compound  case  method  remark  F 1s core-electron binding energy shift (ΔCEBE) relative to F bound to Si in an isolated SiF4 molecule [eV]
bare AlN(10-10)  F atom (in F3Si; bonded to Si; one of 2 alike) of reacted SiF4 (split into F3Si (on Al and N) and F (on Al)), coverage 1.08 per nm²  PBEsol ΔSCF on r²SCAN+rVV10 geometries  not checked against measurements; other products may be lower  -2.47